Computed values

diffusion of the Si self-interstitial along the coincidence interface of Si-terminated CoSi2(111) with Ti(0001), commensurate 7:12 supercell, rotated 10.9°, with Ti strained -2.2%/-2.2% / PBEsol (remark: the same calculation in r2SCAN missed its lab check; an idealized interface; may depend on the cell's width; metastable, as the host can rebuild around the defect; the defect probably lies lower away from the interface; not relaxed in its magnetic state; the defect's lowest form includes an antisite, and might come apart; the interface was relaxed in a higher electronic state) / segregation energy from the same defect in bulk CoSi2 (negative if bound) -1.45 eV
diffusion of the Si vacancy along the Σ11 (113)[1-10] symmetric tilt grain boundary in fluorite CoSi2 / RPBE (remark: not checked against measurements) / segregation energy from the same defect in bulk CoSi2 (negative if bound) -1.41 eV
diffusion of the Si self-interstitial along the coincidence interface of Si-terminated CoSi2(111) with N-terminated wurtzite AlN(000-1), lattices matched 9:13 by surface cells, in-plane rotation 13.9°, AlN lattice strained to fit by 0.7% and 0.7% / PBEsol (remark: the same calculation in r2SCAN missed its lab check; an idealized interface; the defect's lowest form includes an antisite, and might come apart) / segregation energy from the same defect in bulk CoSi2 (negative if bound) -1.63 eV
diffusion of the Si vacancy along the coincidence interface of Si-terminated CoSi2(111) with β-Si3N4(0001), matched at 4:1 surface cells, rotated by 0°, Si3N4 strained by -1.2% and -1.2% / PBEsol (remark: the same calculation in r2SCAN missed its lab check; an idealized interface) / segregation energy from the same defect in bulk CoSi2 (negative if bound) -0.47 eV
diffusion of the Si self-interstitial along the coincidence interface of Si-terminated CoSi2(111) with Ru(0001), matched at 7:13 surface cells, rotated by 5.2°, Ru strained by 2% and 2% / PBEsol (remark: the same calculation in r2SCAN missed its lab check; an idealized interface; metastable, as the host can rebuild around the defect; the defect's lowest form includes an antisite, and might come apart) / segregation energy from the same defect in bulk CoSi2 (negative if bound) -1.69 eV
diffusion of the Co self-interstitial along the coincidence interface of Si-terminated CoSi2(111) with Si-terminated 3C-SiC(111), lattices matched 9:13 by surface cells, in-plane rotation 13.9°, SiC lattice strained to fit by 1.5% and 1.5% / r2SCAN (remark: this method missed its lab check; an idealized interface; not relaxed in its magnetic state) / segregation energy from the same defect in bulk CoSi2 (negative if bound) 0.21 eV